- H₂O₂(ads) on surface-fluorinated wurtzite-structure ZnO(101̄0) with 11.9 F per 100 Å², undissociated, 0.75 molecules/nm²: r²SCAN+rVV10 (remark: the surface is metastable, as it has a lower form) surface preparation energy (distortion to the adsorption geometry) 0.57 eV, adsorbate contribution to the deformation energy 0.18 eV, interaction energy between the distorted adsorbate and distorted surface -1.93 eV, nonlocal dispersion contribution to the adsorption energy -0.23 eV, adsorption ΔZPE 0.08 eV, highest harmonic ν̃ of the adsorbate 3499 1/cm
- aqueous cleavage of the Si-O bond of Si(OH)2F-OSi(OH)3 (a cluster model of SiO2) by water (helped by acetic acid), associative pathway, 3 additional explicit waters, etchant concentration 1 mol/L: ωB97M-V/SMD//B3LYP-D4 (remark: this method missed its lab check; the change with temperature is unreliable) Gibbs free energy barrier at 80 °C (largest rise from the reactants or any preceding minimum) 67.1 kJ/mol, log10 of the reaction rate per bond in 1/s from the Eyring equation at 80 °C with 1 M etchant 2.9
- gaseous Cu(NMe2)2, name: bis(dimethylamido)copper: B2GP-PLYP-D3(BJ)//ωB97X-D3(BJ) (remark: not checked against measurements; the double hybrid and the other functionals disagree; a ground state's spin is unsure) adiabatic IP 5.73 eV
- O-vacancy defect near the interface of an amorphous HfO₂ film on amorphous In₃GaZn₂O₈, 2.0 Å deep in the a-HfO₂ layer measured from interface 1, bonded to 2 Hf and 1 Zn: HISS (remark: one site in one model; the carrier is trapped on other atoms nearby; not converged with the cell's size; a lower structure may be missing; the same calculation in HSE06 missed its lab check) effective correlation energy U_eff at charge state +1 -0.73 eV
- the transition state for diffusion of F into the Si-terminated tetragonal MoSi2(112) surface, 1.2 F atoms/nm², between its most stable site up to 2.15 Å deep and that 2.15 to 4.3 Å deep: rev-vdW-DF2 largest atomic displacement in the host lattice 0.69 Å, strain energy in the host matrix 2.79 eV
- adlayer of dmbd on Ru(10-11), 0.93 nm² cell, dmbd: 2,3-dimethylbutadiene: rev-vdW-DF2 (remark: not checked against measurements; a forced packing, past saturation) mean adsorption energy per adsorbate at 4.3 per nm² (negative values mean binding) -0.87 eV
- gaseous PtMe3⁺, singlet, cation of: trimethylplatinum: ωB97X-D3(BJ) ZPE correction 3.009 eV
- InMe3 adsorbed on Si(110), with one H on each top Si atom, undissociated, 0.80 molecules/nm²: ωB97M-V//r²SCAN+rVV10 (remark: not checked against measurements) E_ad (negative values indicate attraction to the surface) -0.51 eV